DFT (PBE) run on C3Hf2Zr(10-10) surface in #164, 5.7 Å film (remark: doubtful: it includes the strain energy of another functional's geometry) finished: surface energy = 3.9 J/m2
PET-OMat-S+D3(BJ) (machine-learned potential) run on CaH2O2 in P-3m1, sheet, 2 layers finished: cleavage energy = 0.6 J/m2